Simulation summary

crystal, system, theory, remark, result
"Mn at the Cu/TaN coincidence phase boundary, (111) plane of Cu against the N-terminated (0001) plane of WC-type TaN", "areal solute density 1/0.66 nm⁻², commensurate 4:3 surface cells, θ = 30°, ε(TaN) = -0.6%, -0.6%", r2SCAN, "this method missed its lab check; an idealized interface, with no sites tried inside the TaN; the fracture surfaces are metastable", "Rice-Wang ΔW_sep per solute, solute retained on the cleaved TaN surface (< 0 embrittling) -0.76 eV; shift in the work of separation per unit interface area due to segregation, for cleavage leaving the solute on TaN -0.18 J/m^2"
O-doped Al Σ5 (310)[001] symmetric tilt grain boundary (fcc), 1 solute atom per 1.01 nm², PBEsol, only its sign in r2SCAN was checked against measurements, "ΔW_sep per solute atom (Rice-Wang), as-cleaved solute site, negative for embrittlement 0.00 eV"
"Si at the Ir/TaN coincidence phase boundary, (111) plane of Ir against the Ta-terminated (0001) plane of WC-type TaN", "areal solute density 1/1.02 nm⁻², commensurate 16:13 surface cells, θ = 13.9°, ε(TaN) = 2.7%, 2.7%", PBEsol, "the same calculation in r2SCAN missed its lab check; an idealized interface, with no sites tried inside the TaN; the conductor would break within itself first", "Δ(2γ_int) per solute atom in the Rice-Wang model, solute on the Ir fracture surface (negative = embrittling) -0.79 eV"
copper at the coincidence-site-lattice interface between ruthenium (0001) and titanium (0001), "A = 1.01 nm² per solute, coincidence lattice of 16:13 surface meshes, azimuthal rotation 13.9°, Ti strained by 2.2% and 2.2%", RPBE, "the same calculation in r2SCAN missed its lab check; an idealized interface, with no sites tried inside the Ti; the conductor would break within itself first", "Δ(2γ_int) per solute atom in the Rice-Wang model, solute on the Ru fracture surface (negative = embrittling) -0.34 eV"
"grain-boundary N in fcc Cu (Σ9 asymmetric tilt, planes (111)/(1̄1̄5), axis [11̄0])", 1 solute atom per 1.00 nm², RPBE, only its sign in r2SCAN was checked against measurements, "Rice-Wang change in work of separation per solute atom, solute at its most stable site on either fracture surface (negative if embrittling) -0.98 eV"
Cl substituting for Al at the Σ5 (210)[001] symmetric tilt grain boundary in RuAl with the CsCl structure, 1 solute atom per 1.19 nm², r2SCAN, not checked against measurements; the host has moments that may be an artifact, "ΔW_sep per solute atom (Rice-Wang), as-cleaved solute site, negative for embrittlement -2.13 eV; segregation-induced change in ideal work of fracture per unit area, solute staying at its as-cleaved site -0.29 J/m^2; E_seg^FS (substitutional in bulk RuAl → as-cleaved surface site, negative = bound) -3.27 eV"
"IrAl (CsCl prototype), Σ3 (112)[11̄0] symmetric tilt grain boundary, W on Ir site", 1 solute atom per 0.88 nm², r2SCAN, not checked against measurements, "ΔW_sep per solute atom (Rice-Wang), as-cleaved solute site, negative for embrittlement 0.82 eV; segregation-induced change in ideal work of fracture per unit area, solute staying at its as-cleaved site 0.15 J/m^2; E_seg^FS (substitutional in bulk IrAl → as-cleaved surface site, negative = bound) 0.57 eV"
Al at the Cu(111)/TiN(111) coincidence interface with Ti-terminated TiN, "areal solute density 1/0.66 nm⁻², commensurate 4:3 surface cells, θ = 30°, ε(TiN) = -2.4%, -2.4%", PBEsol, "the same calculation in r2SCAN missed its lab check; an idealized interface, with no sites tried inside the TiN; the conductor would break within itself first", "Δ(2γ_int) per solute atom in the Rice-Wang model, solute on the Cu fracture surface (negative = embrittling) -0.06 eV"
N at the Rh(111)/TiN(111) coincidence interface with Ti-terminated TiN, "areal solute density 1/1.00 nm⁻², commensurate 16:13 surface cells, θ = 13.9°, ε(TiN) = -0.4%, -0.4%", r2SCAN, "this method missed its lab check; an idealized interface, with no sites tried inside the TiN; the conductor would break within itself first", "Rice-Wang ΔW_sep per solute, solute retained on the cleaved TiN surface (< 0 embrittling) -2.33 eV; shift in the work of separation per unit interface area due to segregation, for cleavage leaving the solute on TiN -0.37 J/m^2"
C at the coherent interface of Cu(111) with two sheets of h-BN, "one solute atom per 0.66 nm², matched at 1:1 surface cells, rotated by 0°, BN strained by 0.7% and 0.7%", rev-vdW-DF2, "the same calculation in r2SCAN missed its lab check; an idealized interface, with no sites tried inside the BN", "Δ(2γ_int) per solute atom in the Rice-Wang model, solute on the Cu fracture surface (negative = embrittling) -0.01 eV"
Cu at the Rh(111)/bcc Ta(110) coincidence interface, "A = 0.75 nm² per solute, coincidence lattice of 6:5 surface meshes, azimuthal rotation 19.5°, Ta strained by -0.4% and -2.4%", PBEsol, "the same calculation in r2SCAN missed its lab check; an idealized interface, with no sites tried inside the Ta; the conductor would break within itself first", "Δ(2γ_int) per solute atom in the Rice-Wang model, solute on the Ta fracture surface (negative = embrittling) -0.12 eV"
interstitial boron at the Σ = 5 (310)[001] symmetrical tilt grain boundary in fluorite-type CoSi₂, 1 solute atom per 0.89 nm², r2SCAN, not checked against measurements; the host has moments that may be an artifact; the fracture surfaces are metastable, "ΔW_sep per solute atom (Rice-Wang), as-cleaved solute site, negative for embrittlement 0.10 eV; segregation-induced change in ideal work of fracture per unit area, solute staying at its as-cleaved site 0.02 J/m^2; free-surface segregation energy from an interstitial site in bulk CoSi₂ (negative if bound), solute left where the cleavage finds it -2.59 eV"
Ti-doped Ir Σ5 (210)[001] symmetric tilt grain boundary (fcc), 1 solute atom per 0.83 nm², RPBE, only its sign in r2SCAN was checked against measurements; the fracture surfaces are metastable, "Rice-Wang change in work of separation per solute atom, solute at its most stable site on either fracture surface (negative if embrittling) -0.16 eV"
Cu_W at the (114)[11̄0] symmetric tilt grain boundary in C11b WSi₂, 1 solute atom per 0.82 nm², RPBE, not checked against measurements, "Rice-Wang change in work of separation per solute atom, solute at its most stable site on either fracture surface (negative if embrittling) -1.16 eV"
Al at the Cu(111)/bcc Ta(110) coincidence interface, "A = 0.78 nm² per solute, coincidence lattice of 14:10 surface meshes, azimuthal rotation 10.2°, Ta strained by 3.1% and -2.7%", r2SCAN, "this method missed its lab check; an idealized interface, with no sites tried inside the Ta; the conductor would break within itself first", "Δ(2γ_int) per solute atom in the Rice-Wang model, solute on the Ta fracture surface (negative = embrittling) 0.79 eV; ΔW_sep (solute on the Ta fracture surface) 0.16 J/m^2"
Cu in hcp Ru at the symmetric tilt grain boundary with boundary plane (202̄1) and rotation axis [12̄10], 1 solute atom per 0.72 nm², RPBE, only its sign in r2SCAN was checked against measurements, "Rice-Wang change in work of separation per solute atom, solute at its most stable site on either fracture surface (negative if embrittling) -0.62 eV"
Mo Σ5 (001) twist GB (bcc) with F, 1 solute atom per 0.99 nm², r2SCAN, only its sign was checked against measurements, "Rice-Wang change in work of separation per solute atom, solute at its most stable site on either fracture surface (negative if embrittling) -3.18 eV; ΔW_sep (solute at its lowest-energy fracture-surface site) -0.51 J/m^2"
interfacial Si in the Ir(111)/two-layer graphene coincidence supercell, "1 solute per 0.83 nm², 13:16 surface-cell coincidence, twist 13.9°, graphene strain -0.5% and -0.5%", RPBE+D4, "the same calculation in r2SCAN missed its lab check; an idealized interface, with no sites tried inside the graphene", "Δ(2γ_int) per solute atom in the Rice-Wang model, solute on the Ir fracture surface (negative = embrittling) -0.04 eV"
interstitial B at the Σ7 (321)[-111] symmetric tilt grain boundary in CsCl-type NiAl, 1 solute atom per 0.92 nm², PBEsol, not checked against measurements, "Rice-Wang change in work of separation per solute atom, solute at its most stable site on either fracture surface (negative if embrittling) 0.46 eV"
B on the Si site at the (110) twin boundary in MnP-type NiSi, 1 solute atom per 0.68 nm², r2SCAN, not checked against measurements; the fracture surfaces are metastable, "ΔW_sep per solute atom (Rice-Wang), as-cleaved solute site, negative for embrittlement -0.26 eV; segregation-induced change in ideal work of fracture per unit area, solute staying at its as-cleaved site -0.06 J/m^2; E_seg^FS (substitutional in bulk NiSi → as-cleaved surface site, negative = bound) -0.65 eV"
interstitial F at the coincidence interface of tetragonal MoSi2(110) with Ti(0001), "A = 0.71 nm² per solute, coincidence lattice of 4:9 surface meshes, azimuthal rotation 0.1°, Ti strained by 2.8% and 2.5%", PBEsol, "the same calculation in r2SCAN missed its lab check; an idealized interface, with no sites tried inside the Ti; the conductor would break within itself first", "Rice-Wang ΔW_sep per solute, solute retained on the cleaved MoSi₂ surface (< 0 embrittling) -0.33 eV"
interstitial O at the Σ5 (310)[001] symmetric tilt grain boundary in L12 Al3Sc, one solute atom per 1.06 nm², RPBE, not checked against measurements, "ΔW_sep per solute atom (Rice-Wang), as-cleaved solute site, negative for embrittlement -0.71 eV"
Si substituting for Al at the coincidence interface of RuAl(110) with Ti-terminated TiN(111), "areal solute density 1/1.64 nm⁻², commensurate 13:21 surface cells, θ = 11.3°, ε(TiN) = 1.7%, -1.2%", RPBE, "the same calculation in r2SCAN missed its lab check; an idealized interface, with no sites tried inside the TiN; the conductor would break within itself first", "Rice-Wang ΔW_sep per solute, solute retained on the cleaved RuAl surface (< 0 embrittling) 0.16 eV"
Zn segregant at the N-terminated Ru(0001)/TiN(111) coincidence interface, "areal solute density 1/1.01 nm⁻², commensurate 16:13 surface cells, θ = 13.9°, ε(TiN) = 0.3%, 0.3%", PBEsol, "the same calculation in r2SCAN missed its lab check; an idealized interface, with no sites tried inside the TiN", "Δ(2γ_int) per solute atom in the Rice-Wang model, solute on the Ru fracture surface (negative = embrittling) -0.43 eV"